Q: What does DFT-PBEsol give for TiN(001)/m-ZrO₂(010)/TiN(001) stack with 5.5 excess O nm⁻² and an interstitial F (interface 1, 2.1 Å from the electrode's surface plane, 9.2×10¹³ /cm²) (remark: one site in one model; includes a wider rearrangement of the stack; only its sign was checked against measurements)?
A: The Δφbn (positive if EWF rises) is 0.03 eV.

Q: What does DFT-PBEsol give for O_N in the TiN(001)/m-HfO₂(010)/TiN(001) stack (site in the electrode's interface layer (interface 1), CN(Ti) = 5, 9.4×10¹³ cm⁻²) (remark: one site in one model; only its sign was checked against measurements)?
A: The Δφbn (positive if EWF rises) is -0.06 eV.